Calculated properties

Within r2SCAN, Cr1 O6 W1 [Imma] is found to have a mass density of 4.840 g/cm^3, a mean NN distance of 1.736 Å, a unit cell dimension a of 7.162 Å, a lattice constant b of 7.174 Å, a c-axis length of 8.864 Å and a mean interatomic distance between chromium and its 5 nearest neighbouring atoms of 1.765 Å. Within PBE, the Cu(Ni) defect in Al2 Co1 Ni1 [P2/m] (dopant: Cu, 12.5%) (remark: doubtful) is found to have a net spin magnetization integrated over the cell of 5.877 μB.